First-principles data

the Si(O)(O)–Si dimer bearing HO on the left and OH on the right (+1% applied strain) was studied in VASP (PBE, half hole), where its O 1s XPS peak shift equals 0.63 eV, its Si 2p CLS (left atom) equals 2.61 eV and its Si 2p binding energy shift of the right atom equals 1.02 eV.

TiC-gated stack of 2.5-nm-thick HfO$_{2}$ on 0.7-nm-thick SiO$_{2}$ whose oxygen plane lacks 3 of its atoms, whose contact plane lacks 4 and whose second plane hosts 3 N and 1 O was studied in Tsu-Esaki tunnelling with the PBEsol/HSE06 barrier and PBEsol band mass, where its log₁₀ J$_{g}$ equals -4.52 A/cm².

BN: monolayer hexagonal BN with 1 C, 1 O and 1 H added, and 1 B and 2 N removed, structure 02f426 was studied in our DFT code (PBEsol), where its energy relative to the starting structure equals -1.45 eV.

Within HSE, ThOS [P4/nmm] is found to have a formation energy of -3.24 eV/atom.

Within embedded-cluster CASCI(3,5) on r2SCAN orbitals, Cs$_{2}$NaInBr$_{6}$:Mo³⁺ under a pressure of 3 GPa is found to have a ⁴A_2g → ²E_g excitation energy of 1.202 eV, an E$_{abs}$(⁴A_2 → ⁴T_2) of 2.513 eV, a Stokes shift of the ⁴T_2 state of 0.448 eV and an optical emission energy of 1.202 eV.

Within r²SCAN, rhombohedral RaYS$_{2}$ (radium yttrium sulfide) [R-3m] is found to have a net spin moment of 0.00 μB per atom.

Within r²SCAN, NaLuO2 [C2] is found to have a ρ of 7.57 g/cm3, a formation energy ΔE$_{cp}$ relative to the most competing phases of 18 meV per atom and an E$_{coh}$ per atom of 5.82 eV/atom.

CuGaSe$_{2}$ with Mg impurities at 10^17 cm⁻³, obtained under growth conditions of T = 950 °C, anion share 1 and Cu share 0.7 was studied in VASP (PBEsol with hybrid band edges), where its log10 hole carrier concentration (cm-3) equals 18.46 and its chemical-potential supersaturation equals -1.17 eV.

The (0001) surface plane of rhombohedral Ba$_{4}$Pd$_{9}$Ag$_{4}$H$_{2}$ (barium palladium silver hydride) [R-3m] was studied in r²SCAN, where its work function Φ equals 1.74 eV.

A hydrogen interstitial (H$_{\mathrm{i}}$) in monoclinic K$_{2}$Pd$_{6}$Sb (potassium palladium antimonide) [C2/m] was studied in r²SCAN, where its E$_{b}$ of one added H atom equals 0.69 eV, its effective volume of one added hydrogen atom equals 4.7 Å^3 and its change in the cell's net magnetic moment due to a single hydrogen interstitial equals 0.00 μB.

The (110) surface plane of monoclinic BaPH [P2$_{1}$/m] was studied in r2SCAN+rVV10, where its ionization energy equals 3.40 eV.

orthorhombic KAgCa$_{2}$Br$_{6}$ (potassium silver calcium bromide) [Cmc2$_{1}$] was studied in r2SCAN+rVV10, where its volume per atom equals 30.2 Å^3/atom.

cubic Ba$_{2}$BiScO$_{6}$ (barium bismuth scandium oxide) [Fm-3m] was studied in HSE, where its calculated VBM–CBM gap equals 3.45 eV.

Within r2SCAN+rVV10, tetragonal K$_{5}$Ru$_{4}$Zn$_{2}$As$_{6}$ (potassium ruthenium zinc arsenide) [I4/mmm] is found to have a volume per atom of 22.4 Å^3/atom.

Within r2SCAN+rVV10, the (01-12) surface of CaSiF6 [R-3] is found to have a semi-local DFT ionization potential (IP) of 10.00 eV and an electron affinity (semilocal DFT) of 1.31 eV.

orthorhombic Y-Pd-Ga compound YPdGa [Pnma] was studied in r²SCAN, where its formation energy equals -0.94 eV/atom.

The (210) surface plane of orthorhombic NbPtSi (niobium platinum silicide) [Pnma] was studied in r²SCAN, where its surface energy γ equals 1.90 J/m^2.

Bi5Cu3I12 [R3] (no spin) was studied in r²SCAN, where its volume per atom equals 39.3 Å^3/atom.

Within r²SCAN, antifluorite Li$_{2}$Te is found to have a ρ of 3.40 g/cm3, a formation energy ΔE$_{cp}$ relative to the most competing phases of -254 meV per atom and an E$_{coh}$ per atom of 3.00 eV/atom. Measurements on Li2Te (Fm-3m) find a density of 3.39 g/cm³ (fluorite, X-ray) and a cohesive energy of 2.97 eV per atom (heats of formation).

Within r²SCAN, tetragonal LaMgSb (lanthanum magnesium antimonide) [I4/mmm] is found to have a formation energy of -0.95 eV/atom.

β-Sb$_{2}$O$_{3}$ was studied in r²SCAN, where its ρ equals 5.66 g/cm3, its formation energy ΔE$_{cp}$ relative to the most competing phases equals -55 meV per atom and its E$_{coh}$ per atom equals 4.13 eV/atom. In experiments on it, the density is 5.76 g/cm³ (valentinite, printed as specific gravity). In experiments on Sb2O3 (phase not stated), the cohesive energy is 4.0547 eV per atom (0 K).

Interstitial C in Ni6GeSi2 [P-62c] was studied in r²SCAN, where its E$_{b}$ of one added C atom equals -2.75 eV, its effective volume of one added carbon atom equals 10.9 Å^3 and its change in the cell's net magnetic moment due to a single carbon interstitial equals 0.00 μB.

rhombohedral Ir-Zn compound Ir$_{3}$Zn [R-3m] was studied in r²SCAN, where its net spin moment equals 0.00 μB per atom.

Within r²SCAN, rhombohedral CdZrF$_{6}$ (cadmium zirconium fluoride) [R-3] is found to have a ρ of 3.81 g/cm3, a formation energy ΔE$_{cp}$ relative to the most competing phases of 36 meV per atom and an E$_{coh}$ per atom of 4.92 eV/atom.

Within VASP (mBJ), 20 µm of 2H-C, doped to 4e15 cm⁻³ is found to have a breakdown voltage of 3790 V, a field for an electron ionization rate of 10⁴ cm⁻¹ of 6.21 MV/cm, an electron drift velocity at breakdown of 1.46 10⁷ cm/s and a minimum hole energy for impact ionisation of 7.21 eV.

monoclinic BiBO$_{3}$ [P2$_{1}$/c] was studied in r²SCAN, where its calculated VBM–CBM gap equals 3.69 eV.

Within our DFT code (LDA), the +2% strained diamond (111) surface with a mixed 1:1:1 F/N/OH termination is found to have a ΔE of the grafting reaction of 0.997 eV per site, an ionisation potential of 6.49 eV and a χ of 2.50 eV.

Within GGA-PBE, the (110) surface plane of Cu3Au-type Cu$_{3}$Pd is found to have a surface energy γ of 1.54 J/m^2.

hexagonal HfAlB$_{4}$ (hafnium aluminum boride) [P6/mmm] was studied in r²SCAN, where its ρ equals 7.48 g/cm3, its E$_{coh}$ per atom equals 6.26 eV/atom and its N(E$_{F}$) equals 0.21 per eV per atom.

Within our DFT code (r2SCAN), a crystal of GaAs with magnesium doping of 10^18.3 per cm³, thermally annealed at 475 °C following 475 °C growth at anion share 0 under hydrogen at 10^−1 bar is found to have a log10 hole carrier concentration (cm-3) of 18.30, an acceptor ionization energy of 0.0208 eV, a log10 of the compensating charge density in cm⁻³ of 12.9 and a chemical-potential supersaturation of 0.137 eV.

Within HSE, monoclinic BiHg$_{2}$O$_{4}$B [Cm] is found to have a calculated VBM–CBM gap of 2.60 eV.

Within r2SCAN+U ΔSCF (by force constants at a structure that a learned potential relaxed and DFT didn't), rhombohedral NaLiAl$_{2}$O$_{4}$ (sodium lithium aluminum oxide) [R-3m] is found to have a Eu²⁺ emission bandwidth at 300 K of 223 meV.